Simulation summary

We ran detailed balance with unit sticking on optB88-vdW//rev-vdW-DF2 on AlClI2 adsorbed on Al-terminated D023-ZrAl3(110) (remark: the same calculation in rev-vdW-DF2 missed its lab check on binding energies; some starts fell apart, so it may be short-lived) and found that its log₁₀ of the desorption rate coefficient in s⁻¹ at 200 °C is -8.1, its log₁₀ of the desorption rate coefficient in s⁻¹ at 300 °C is -3.7 and its log₁₀ of the desorption rate coefficient in s⁻¹ at 400 °C is -0.7.
When K<sub>Ga</sub> in monoclinic Ga<sub>2</sub>O<sub>3</sub> (charge +1, spin 3/2, on the Ga site with 4 O at a mean 1.84 Å, about C1 symmetry, nucleus: K with 6 O at 2.22 to 3.22 Å, part of the defect, 2.22 Å from the atom with the most spin) is calculated with HSE (remark: a lower, rearranged state exists), the Voronoi spin population of the atom is 0.049 electrons, the s contribution to the site's PAW-sphere spin magnetisation is 0.003 electrons, the atomic p spin population ρ<sub>p</sub> (PAW sphere) is 0.027 electrons and the d-orbital spin population in the atom's PAW sphere is 0.008 electrons.
We ran ωB97M-V/SMD//B3LYP-D4 with 12 explicit outer waters plus a DLPNO-CCSD(T) correction found without them on the reaction [ScCl<sub>2</sub>(H<sub>2</sub>O)<sub>5</sub>]⁺ ⇌ [ScCl<sub>2</sub>(OH)(H<sub>2</sub>O)<sub>3</sub>] + H<sub>2</sub>O + H⁺ in aqueous solution (remark: the same calculation in ωB97M-V/SMD missed its lab check; the method's mean absolute error on like measurements is 1.9 log units; a species may have a lower form) and found that its pK_a at 25 °C is 6.3.
When an ordered monolayer of the thiol C12H23F3S (R-SH → RS* + ½ H2, R = 12,12,12-trifluorododecyl) on bare Pt(111) surface (5 molecules/nm², 1 per cell) is calculated with optB88-vdW on rev-vdW-DF2 geometries (remark: not checked against measurements; noisy by about 0.05 eV), the work function of the bare surface is 5.99 eV.
When the polar Pca2₁ phase of ZrO<sub>2</sub> with 6.25 cat.% Sr and compensating vacancies on 3.12% of O sites (Zr<sub>30</sub>Sr<sub>2</sub>O<sub>62</sub> SQS (one configuration), (001) film strained biaxially by -2%, collective polarization reversal, anions crossing the cation planes, Pbcm-mediated) is calculated with GGA-PBEsol (remark: the same calculation in r2SCAN+rVV10 missed its lab check; real films switch at far lower fields), the intrinsic coercive field for forward switching, from the steepest slope of the energy path is 17.2 MV/cm and the backward intrinsic coercive field (maximum-slope estimate from the switching path) is 17.4 MV/cm.
When Ga on Sn's site next to interstitial H in rutile SnO2 (P42/mnm) (charge +1, spin 1/2, about C1 symmetry, nucleus: H with 1 O at 0.98 Å, part of the defect, 2.45 Å from the atom with the most spin) is calculated with r2SCAN on HSE06 geometries, the ¹H Fermi contact coupling is 0.70 MHz, the ¹H anisotropic hyperfine constant b (A∥ = a + 2b) is 3.73 MHz and the Voronoi spin population of the atom is 0.001 electrons.
When the reaction La-O + NH3 → La-NH2 + H-O of one molecule with one La-O bond in La<sub>2</sub>O<sub>3</sub> (amorphous) (attack at the La of one LaO7 unit, on a typical 2.46 Å bond whose leaving O is shared by 4 La at 104°, 106° and 135° to it) is calculated with r2SCAN on r2SCAN+rVV10 geometries (remark: not checked against measurements; a learned potential made the glass; other bonds change too; the search is unsure in glasses with a metal; includes a lasting rearrangement of the glass), the encounter complex energy relative to the infinitely separated molecule and glass is -0.15 eV.
When a regular As-As bond with 2 added F atoms near the Al<sub>2</sub>O<sub>3</sub>/As-terminated GaAs(001) interface (distance from interface 1 1.0 Å, within GaAs, upper (001) face ending in As and adjoining Al<sub>2</sub>O<sub>3</sub>) is calculated with r²SCAN (remark: one site in one model; shallow levels aren't counted; the passivant doesn't stay bonded at the defect; the defect moves or rebonds away from this site), the stable charge state q for E<sub>F</sub> anywhere in the GaAs band gap is -2 e.
We ran LC-ωPBE-D3(BJ)/SMD//B3LYP-D4 on Si-C bond oxidation of Si(OH)<sub>2</sub>F-CH<sub>2</sub>SiH<sub>3</sub> (cluster model for SiC or SiCO) by aqueous peroxyacetic acid (3 additional explicit water molecules, 1 M etchant, stepwise oxidation) (remark: this method missed its lab check; in ωB97M-V/SMD it lies below a neighboring minimum, so is no barrier from that side) and found that its G<sub>rel</sub> of the Si–O bond-forming, H-transfer transition state TS1 (25 °C, zero at separated reactants) is 60.2 kJ mol⁻¹.
We ran r²SCAN on C substituting for Si at the Σ3 (111)[1-10] symmetric tilt grain boundary in diamond-cubic Si (in charge state 0, with 1.16 nm² of boundary area per solute atom) (remark: not checked against measurements) and found that its E<sub>seg</sub> at the most favorable segregation site, relative to a substitutional site in bulk Si (negative if bound) is 0.16 eV.
We ran G0W0@ωB97X-D3(BJ)//ωB97X-D3(BJ) on gaseous AsH(OMe) (name: hydrido(methoxo)arsenic) (remark: not checked against measurements) and found that its E<sub>B</sub> of occupied level 7 (numbered from the HOMO, degenerate levels grouped) is 15.5 eV, its E<sub>B</sub> of occupied level 8 (numbered from the HOMO, degenerate levels grouped) is 15.6 eV, its E<sub>B</sub> of occupied level 9 (numbered from the HOMO, degenerate levels grouped) is 15.8 eV, its E<sub>B</sub> of occupied level 10 (numbered from the HOMO, degenerate levels grouped) is 19.2 eV, its E<sub>B</sub> of occupied level 11 (numbered from the HOMO, degenerate levels grouped) is 20.0 eV and its E<sub>B</sub> of occupied level 12 (numbered from the HOMO, degenerate levels grouped) is 22.8 eV.
We ran HSE on the (C<sub>i</sub>–Ti<sub>Si</sub>) defect complex in 4H-SiC (4H polytype, charge +1, spin 1/2, on the quasi-cubic site of Si, about Cs symmetry, nucleus: Ti with 6 C at 1.98 to 2.59 Å, part of the defect, 2.31 Å from the atom with the most spin) (remark: not checked against measurements; this charge is never the stable one) and found that its nuclear quadrupole coupling constant C<sub>Q</sub> of ⁴⁷Ti is 55.7 MHz and its nuclear quadrupole coupling asymmetry η is 0.67.
When a shorted capacitor of tetragonal (P42/nmc) ZrO2 (100) between RuAl(110) electrodes (8 cation planes thick, clamped to the polar phase's lattice, pseudocubic indices, fourfold axis in the plane along the polar phase's long axis, CsCl-type RuAl strained to fit the film, abrupt single-domain model, at the narrower of its two interfaces) is calculated with r2SCAN+rVV10 (remark: not checked against measurements), the area-normalised count of contacts from film zirconium to electrode ruthenium is 15.0 per nm², the min. contact length (film Zr to electrode Ru) is 2.77 Å, the average contact length d<sub>avg</sub> from zirconium in the film to ruthenium in the electrode is 3.18 Å, the area-normalised count of contacts from film zirconium to electrode aluminum is 12.5 per nm², the min. contact length (film Zr to electrode Al) is 2.94 Å and the average contact length d<sub>avg</sub> from zirconium in the film to aluminum in the electrode is 3.16 Å.
When Si<sub>Se</sub> in Ge<sub>4</sub>SeS<sub>3</sub> (P-1) (ordered alloy) is calculated with DD-RSH-CAM (remark: not converged with the cell's size; a charge may not be stable), the (0/−) CTL above the VBM is 0.68 eV, the (0/−) CTL below the CBM is 0.90 eV, the (−/2−) CTL above the VBM is 0.68 eV and the (−/2−) CTL below the CBM is 0.89 eV.
When the (Zn<sub>Ga</sub>–Fe<sub>Ga</sub>) defect complex in GaN (charge -1, spin 5/2, about Cs symmetry, nucleus: Ga with 4 N at 1.94 to 1.95 Å, 3.19 Å from the atom with the most spin, mean of 2 alike, the higher in isotropic coupling's size of 2 such) is calculated with HSE (remark: the isotropic part lacks core polarization), the ⁶⁹Ga isotropic hyperfine coupling is 6.46 MHz and the ⁶⁹Ga anisotropic hyperfine parameter b (A∥ = a + 2b) is 0.90 MHz.
We ran PBEsol with a finer k-mesh on r2SCAN+rVV10 geometries on a shorted capacitor of wurtzite AlN (0001) between Pt(111) electrodes (8 cation planes thick, fcc Pt strained to fit the film, abrupt single-domain model, with 1/3 N removed and 1/3 O added for each outermost cation at its top interface, polarized toward the top interface) (remark: not checked against measurements; an electrode reconstructed; an electrode reconstructed in the reference capacitor; includes any change in the interface's reconstruction) and found that its energy change from the stoichiometric interface, relative to N<sub>2</sub> and O<sub>2</sub> at 0 K, uncorrected is -3.14 eV per N replaced.